Computed values

Formula & Space group & System & Method & DOS near E$_{F}$ (about ±0.4 eV) [states/eV per atom] \\
\hline
Y$_{3}$Tl & R-3m, no. 166 & Hg dopant on a Tl site, +0.75% biaxial strain in the (111) plane, 1/9 doping & HSE06 & 1.157 \\
YZr$_{3}$Al$_{8}$ & R3m, no. 160 & - & LDA & 0.402 \\
γ-Ni$_{31}$Si$_{12}$ & - & neutral missing Si atom (site 5 of 5), simulation box of 43 atoms & r²SCAN & 0.721 \\
Sn$_{3}$Ge$_{4}$ & R-3m, no. 166 & - & r²SCAN & 0.045 \\
Y$_{8}$Bi$_{3}$SbTe$_{4}$ & R-3m, no. 166 & neutral missing Te atom (site 1 of 2), simulation box of 32 atoms & SOGGA11 & 0.435 \\
Nb$_{2}$GaC & R-3m, no. 166 & - & rMS-RPBEl & 0.462 \\
Ir & I4/mmm & - & r2SCAN+SOC & 0.916 \\
BaCaCuO$_{3}$ & C2/m, no. 12 & - & r2SCAN+D3(BJ)-ATM & 0.123 \\